Computed values

Task: estimate the harmonic transition-state theory on rev-vdW-DF2 result for surface decomposition of CH3CH2CHC* to CH3CHCHC* + H* on the Si termination of tetragonal-phase WSi2(112) (remark: this method missed its lab check on barriers).
Answer: log10 of the forward rate constant in s⁻¹ (200 °C) 9.0, log10 of the forward rate constant in s⁻¹ (300 °C) 9.8, log10 of the forward rate constant in s⁻¹ (400 °C) 10.3 and log10 of the backward rate constant in s⁻¹ (300 °C, per site at unit coverages) 3.6

Task: estimate the harmonic transition-state theory on RPBE//rev-vdW-DF2 result for the reaction CH3C(CH)CHC(CH3)CH2O* + O* → CH3C(C)CHC(CH3)CH2O* + OH* on Ru(0001).
Answer: log10 of the forward rate constant in s⁻¹ (200 °C, per site at unit coverages) -0.7, log10 of the forward rate constant in s⁻¹ (300 °C, per site at unit coverages) 1.8, log10 of the forward rate constant in s⁻¹ (400 °C, per site at unit coverages) 3.6 and log10 of the backward rate constant in s⁻¹ (300 °C, per site at unit coverages) 3.9

Task: estimate the harmonic transition-state theory on r²SCAN+rVV10//rev-vdW-DF2 result for the reaction CF3CHO* → CF3CO* + H* on Rh(111) (remark: the same calculation in rev-vdW-DF2 missed its lab check on barriers; the slab's lower magnetic state isn't used).
Answer: log10 of the forward rate constant in s⁻¹ (200 °C) 11.3, log10 of the forward rate constant in s⁻¹ (300 °C) 11.5, log10 of the forward rate constant in s⁻¹ (400 °C) 11.7, log10 of the backward rate constant in s⁻¹ (300 °C, per site at unit coverages) 5.9 and log10 of the reaction probability per collision from the gas (300 °C) 0.0

Q: What does harmonic transition-state theory on RPBE//rev-vdW-DF2 give for the formation of I* and Si* from SiI* on a NiSi(111) slab whose termination exposes both Ni and Si atoms?
A: The log10 of the forward rate constant in s⁻¹ (200 °C) is 8.0, the log10 of the forward rate constant in s⁻¹ (300 °C) is 8.8, the log10 of the forward rate constant in s⁻¹ (400 °C) is 9.3 and the log10 of the backward rate constant in s⁻¹ (300 °C, per site at unit coverages) is 6.0.

Task: estimate the harmonic transition-state theory on optB88-vdW//rev-vdW-DF2 result for cleavage of hydrogen from surface-bound CHNH, with CNH and H both staying adsorbed, on CoSi2(111) terminated by silicon (remark: the same calculation in rev-vdW-DF2 missed its lab check on barriers; the barrier may be too low, as DFT didn't follow the whole path).
Answer: log10 of the forward rate constant in s⁻¹ (200 °C) 1.0, log10 of the forward rate constant in s⁻¹ (300 °C) 3.2, log10 of the forward rate constant in s⁻¹ (400 °C) 4.7 and log10 of the backward rate constant in s⁻¹ (300 °C, per site at unit coverages) 4.4

Q: What does harmonic transition-state theory on optB88-vdW//rev-vdW-DF2 give for the elementary step MoO2Cl2* + Si* ⟶ MoO2Cl* + SiCl* on Si-precovered Mo(110) at 16.9 Si per nm² (1.12 nm² surface supercell) (remark: the same calculation in rev-vdW-DF2 missed its lab check on clean surfaces' barriers; the surface itself rearranges; the layer rearranges into a higher form than its reference, and a lower one may exist; a ligand has nearly left the adsorbed molecule)?
A: The log10 of the forward rate constant in s⁻¹ (200 °C, per site at unit coverages) is 3.5, the log10 of the forward rate constant in s⁻¹ (300 °C, per site at unit coverages) is 5.0 and the log10 of the forward rate constant in s⁻¹ (400 °C, per site at unit coverages) is 6.1.

Q: What does harmonic transition-state theory on optB88-vdW//rev-vdW-DF2 give for P2* -> 2 P* on Al-terminated RuAl(100) (remark: the same calculation in rev-vdW-DF2 missed its lab check on barriers)?
A: The log10 of the forward rate constant in s⁻¹ (200 °C) is 10.9, the log10 of the forward rate constant in s⁻¹ (300 °C) is 11.2, the log10 of the forward rate constant in s⁻¹ (400 °C) is 11.4 and the log10 of the backward rate constant in s⁻¹ (300 °C, per site at unit coverages) is 1.6.

Task: estimate the harmonic transition-state theory on RPBE//rev-vdW-DF2 result for the reaction SiH2Br2* → SiH2Br* + Br* on W(110) (remark: it probably has a faster way to split; further bonds break past the saddle).
Answer: log10 of the forward rate constant in s⁻¹ (200 °C) 10.5, log10 of the forward rate constant in s⁻¹ (300 °C) 10.9, log10 of the forward rate constant in s⁻¹ (400 °C) 11.2, log10 of the backward rate constant in s⁻¹ (300 °C, per site at unit coverages) 1.9 and log10 of the reaction probability per collision from the gas (300 °C) 0.0

Task: estimate the harmonic transition-state theory on r²SCAN+rVV10//rev-vdW-DF2 result for decomposition of adsorbed CCN to adsorbed CN and adsorbed atomic carbon on Al/Co-terminated CoAl(110) (remark: the same calculation in rev-vdW-DF2 missed its lab check on barriers; the slab's lower magnetic state isn't used).
Answer: log10 of the forward rate constant in s⁻¹ (200 °C) 1.0, log10 of the forward rate constant in s⁻¹ (300 °C) 3.1, log10 of the forward rate constant in s⁻¹ (400 °C) 4.5 and log10 of the backward rate constant in s⁻¹ (300 °C, per site at unit coverages) -3.6

Q: What does harmonic transition-state theory on optB88-vdW//rev-vdW-DF2 give for the reaction Ir(acac)(CO)2* + H* → Ir(CO)2* + Hacac* on Ir(211) (Hacac: acetylacetone (enol), acac: acetylacetonate) (remark: the same calculation in rev-vdW-DF2 missed its lab check on barriers)?
A: The log10 of the forward rate constant in s⁻¹ (200 °C, per site at unit coverages) is -6.4, the log10 of the forward rate constant in s⁻¹ (300 °C, per site at unit coverages) is -2.9, the log10 of the forward rate constant in s⁻¹ (400 °C, per site at unit coverages) is -0.4 and the log10 of the backward rate constant in s⁻¹ (300 °C, per site at unit coverages) is -1.7.

Task: estimate the harmonic transition-state theory on r²SCAN+rVV10//rev-vdW-DF2 result for the reaction Ti(N(CH3)2)2(NH)* + H* → Ti(N(CH3)2)(NH)* + HN(CH3)2* on N/Ti-terminated TiN(100) (remark: the same calculation in rev-vdW-DF2 missed its lab check on barriers; the saddle is only one stage's, and another may be higher; DFT didn't follow the whole path).
Answer: log10 of the forward rate constant in s⁻¹ (200 °C, per site at unit coverages) -5.3, log10 of the forward rate constant in s⁻¹ (300 °C, per site at unit coverages) -1.9, log10 of the forward rate constant in s⁻¹ (400 °C, per site at unit coverages) 0.5 and log10 of the backward rate constant in s⁻¹ (300 °C, per site at unit coverages) 6.1

Task: estimate the harmonic transition-state theory on r²SCAN+rVV10//rev-vdW-DF2 result for dissociation of adsorbed CH2C into adsorbed CHC and an adsorbed H atom on Ni-terminated δ-Ni2Si(100) (axes b < a < c) (remark: the same calculation in rev-vdW-DF2 missed its lab check on barriers).
Answer: log10 of the forward rate constant in s⁻¹ (200 °C) 2.5, log10 of the forward rate constant in s⁻¹ (300 °C) 4.5, log10 of the forward rate constant in s⁻¹ (400 °C) 5.9 and log10 of the backward rate constant in s⁻¹ (300 °C, per site at unit coverages) 8.3

Q: What does harmonic transition-state theory on optB88-vdW//rev-vdW-DF2 give for the reaction CH3C(CH2)C(CH3)CH3* → dmbd* + H* on Ru/Si-terminated CsCl-type RuSi(110) (dmbd: 2,3-dimethylbutadiene) (remark: the same calculation in rev-vdW-DF2 missed its lab check on barriers)?
A: The log10 of the forward rate constant in s⁻¹ (200 °C) is 7.4, the log10 of the forward rate constant in s⁻¹ (300 °C) is 8.4, the log10 of the forward rate constant in s⁻¹ (400 °C) is 9.2 and the log10 of the backward rate constant in s⁻¹ (300 °C, per site at unit coverages) is 8.2.

Task: estimate the harmonic transition-state theory on RPBE//rev-vdW-DF2 result for the reaction SiCl2I* → SiClI* + Cl* on Si/Ti-terminated C54-TiSi2(131) (axes a < b < c) (remark: the saddle is mainly another motion than the bond's breaking; further bonds break past the saddle).
Answer: log10 of the forward rate constant in s⁻¹ (200 °C) 7.7, log10 of the forward rate constant in s⁻¹ (300 °C) 8.5, log10 of the forward rate constant in s⁻¹ (400 °C) 9.1 and log10 of the backward rate constant in s⁻¹ (300 °C, per site at unit coverages) -1.6

Task: estimate the harmonic transition-state theory on rev-vdW-DF2 result for SiH3SiH2SiH2(ads) → SiH2SiH2(ads) + SiH3(ads) on Mo3Si(110) with Si termination (remark: this method missed its lab check on barriers; an adsorbate has partly split).
Answer: log10 of the forward rate constant in s⁻¹ (200 °C) 10.5, log10 of the forward rate constant in s⁻¹ (300 °C) 10.8 and log10 of the forward rate constant in s⁻¹ (400 °C) 11.1

Task: estimate the harmonic transition-state theory on optB88-vdW//rev-vdW-DF2 result for the surface reaction CO2* → CO* + O* on the Si-terminated MnP-type RhSi(011) surface (axes b < a < c) (remark: the same calculation in rev-vdW-DF2 missed its lab check on barriers).
Answer: log10 of the forward rate constant in s⁻¹ (200 °C) 7.7, log10 of the forward rate constant in s⁻¹ (300 °C) 8.7, log10 of the forward rate constant in s⁻¹ (400 °C) 9.5, log10 of the backward rate constant in s⁻¹ (300 °C, per site at unit coverages) 10.6 and log10 of the reaction probability per collision from the gas (300 °C) -0.9